DFT results

C5H5BF4KNO (space group Pbcm) by r2SCAN + SOC -> valence-band spin splitting Δv 0.00 meV, VB spin-splitting coefficient α 0.00 eV Å, conduction-band spin splitting 0.00 meV, conduction-band spin-splitting constant α 0.00 eV Å
Ni5Si2P3 (space group Pbca) by r2SCAN -> minimum nickel–phosphorus bond distance d_min 2.20 angstrom, minimum nickel–silicon bond distance d_min 2.25 angstrom
RhScZr2 (space group Immm) by r2SCAN -> N_3d(EF) of Sc in states/(eV·Sc atom) 0.60, N_4d(EF) of Zr in states/(eV·Zr atom) 0.88, N_4d(EF) of Rh in states/(eV·Rh atom) 0.35
Co2TeO6 (space group P42/mnm) by r2SCAN+U -> minimum cobalt–oxygen bond distance d_min 1.89 angstrom, minimum tellurium–oxygen bond distance d_min 1.92 angstrom
Cu2NiO24P6V3 (space group P1) by r2SCAN+U -> net magnetization 0.1 μB per atom
Ag2Au4Pt (space group C2/m) by r2SCAN -> ε2^inter(0.5 eV) 66, ε2^inter(0.75 eV) 46, ε2^inter(1 eV) 27, ε2^inter(1.25 eV) 20, ε2^inter(1.5 eV) 18, ε2^inter(2 eV) 13
AgCe3GeS7 (space group P63) by r2SCAN -> calculated lowest direct bandgap 0.86 eV
Cu2Sc3Zn9 (space group Immm) by r2SCAN -> Bader partial charge averaged over Sc sites 1.54 e, Bader partial charge averaged over Cu sites -0.46 e, Bader partial charge averaged over Zn sites -0.41 e
Co2Se (space group Cmcm) by r2SCAN+rVV10 -> D(EF) 0.75 per eV per atom
Ge3Sc2Zn6 (space group P-62m) by r2SCAN -> ε2^inter(0.5 eV) 4.5, ε2^inter(0.75 eV) 24, ε2^inter(1 eV) 28, ε2^inter(1.25 eV) 27, ε2^inter(1.5 eV) 31, ε2^inter(2 eV) 41
PtScZn3 (space group P21/m) by r2SCAN -> calculated band gap in the presence of spin-orbit coupling 0.00 eV
ordered TlYTe1.5S0.5 (space group P3m1) by r2SCAN shifted to the HSE06 gap + SOC -> calculated absorption edge offset above Eg 1.50 eV, direct optical absorption onset E_onset at 10 μm⁻¹ 2.69 eV, absorption coefficient at 589 nm from direct transitions 0.00 per μm, photovoltaic efficiency limit of a 0.5 μm film from direct optical transitions 4.2 %
AgCe2Li3Se6 (space group C2/m) by r2SCAN -> electron DOS mass mde 27 m₀, conduction band effective density of states Nc at 300 K 3.5e+21 cm⁻³, energy difference between the first and second conduction bands 0.00 eV, mh 1.6 m₀, DOS effective mass m*_DOS (holes) 3.0 m₀, valence-band effective DOS at 300 K 1.3e+20 cm⁻³
AlCa2Rh2Zn (space group Ibam) by r2SCAN -> stiffness matrix element C44 34.8 GPa, stiffness matrix element C55 32.5 GPa, stiffness matrix element C66 34.6 GPa
Cl6NaNpRb2 (space group P21/c) by r2SCAN+rVV10 -> net magnetization 0.4 μB per atom
C14H14O2Se (space group P-1) by r2SCAN -> Eg (r2SCAN, no SOC) 2.82 eV